{"formula": "GeSi7", "sg": "R3, rhombohedral", "xc": "DFT-PBEsol", "lattice constant a [Å]": 9.394, "lattice constant c [Å]": 5.745, "density [g/cm³]": 3.054, "mean distance to the nearest neighbour [Å]": 2.350}